First-principles data

compound & system & functional & remark & kinetic energy of the departing fragment along the normal (at 14.8 fs) [eV] & kinetic energy of the departing fragment along the normal (at 31.3 fs) [eV] & kinetic energy of the departing fragment along the normal (at 50.8 fs) [eV] & kinetic energy of the departing fragment along the normal (at 74.8 fs) [eV] & kinetic energy of the departing fragment along the normal (at 106.3 fs) [eV] & kinetic energy of the departing fragment along the normal (at 152.8 fs) [eV] \\
\hline
hydroxylated monoclinic HfO2(001), with 7.6 bridging OH per nm², then modified (OH replaced by Cl: 5.7 per nm²) & recoil ejection of HfCl from the surface, single trajectory, E_recoil = 13.77 eV, HfCl with its bridging ligands kicked collectively along the outward normal, 4 Hf–O + 1 Hf–Cl + 1 Cl–Hf bonds to the surface, Hf depth 2.52 Å below the top atom, cell area 1.06 nm², 0 K, leaving fragment = kicked atoms + ligands still attached − any lost & r²SCAN molecular dynamics & may be off, as the trajectory didn't conserve energy well & 12.00 & 8.86 & 6.09 & 3.77 & 2.08 & 0.60 \\